Computed values

Compound; Symmetry; Case; Method; Result
ferroelectric LiNbO3; R3c; -0.5% biaxial strain in the (10-10) plane; PBEsol; "elastic strain energy 0.494 meV/atom; average in-plane normal stress (+ tensile, − compressive) -1.263 GPa"
PdCd3; #221; +3% uniaxial strain along [001]; PET-OMAD-S (machine-learned potential); "elastic strain energy 2.281 meV/atom; uniaxial stress (tension positive) 1.825 GPa"
Ga2PSb; #115; +1.5% biaxial strain in the (001) plane; PBEsol; "elastic strain energy 3.320 meV/atom; average in-plane normal stress (+ tensile, − compressive) 1.531 GPa"
t-Te; -; +1.5% biaxial strain in the (10-10) plane; MS2; "elastic strain energy 2.511 meV/atom; average in-plane normal stress (+ tensile, − compressive) 0.868 GPa"
GeSi3; #12; +1.5% uniaxial strain along [100]; PBE; "elastic strain energy 2.347 meV/atom; uniaxial stress (tension positive) 2.356 GPa"
Co2AgCu; P2/m; +2.25% biaxial strain in the (001) plane; EAM (force field); "elastic strain energy 9.464 meV/atom; average in-plane normal stress (+ tensile, − compressive) 4.920 GPa"
In3GaP4; #156; -1% uniaxial strain along [1-100]; SevenNet-0 (machine-learned potential); "elastic strain energy 0.581 meV/atom; uniaxial stress (tension positive) -0.740 GPa"
monoclinic LiYO2; -; -2.4% uniaxial strain along [010]; PBEsol; "elastic strain energy 3.145 meV/atom; uniaxial stress (tension positive) -3.212 GPa"
Mg3Zn5S7Se; #156; +2% biaxial strain in the (11-20) plane; PET-OMat-S (machine-learned potential); "elastic strain energy 5.748 meV/atom; average in-plane normal stress (+ tensile, − compressive) 2.129 GPa"
ZnSiN2; #166; +3.6% shear strain between [0001] and [11-20]; SevenNet-0 (machine-learned potential); "elastic strain energy -0.410 meV/atom; stress in shear -0.303 GPa"
FeRhPtAl; #47; +1% uniaxial strain along [010]; PET-OMat-S (machine-learned potential); "elastic strain energy 0.733 meV/atom; uniaxial stress (tension positive) 1.663 GPa"
Ge2N2O; #36; -3% biaxial strain in the (010) plane, other dimensions held; PET-OMat-S (machine-learned potential); "elastic strain energy 17.56 meV/atom; average in-plane normal stress (+ tensile, − compressive) -6.907 GPa"
PdNiGe2; Pmc21; -0.75% uniaxial strain along [010]; SevenNet-l3i5 (machine-learned potential); "elastic strain energy 0.160 meV/atom; uniaxial stress (tension positive) -0.436 GPa"
NbW3Si8; #65; +2% uniaxial strain along [010]; MACE-MPA-0 (machine-learned potential); "elastic strain energy 9.393 meV/atom; uniaxial stress (tension positive) 10.81 GPa"
Zn2SSe; #156; +1.5% biaxial strain in the (0001) plane; RPBE; "elastic strain energy 3.580 meV/atom; average in-plane normal stress (+ tensile, − compressive) 1.697 GPa"
α-Si3N4; -; -0.75% biaxial strain in the (0001) plane; MACE-MPA-0 (machine-learned potential); "elastic strain energy 1.770 meV/atom; average in-plane normal stress (+ tensile, − compressive) -3.564 GPa"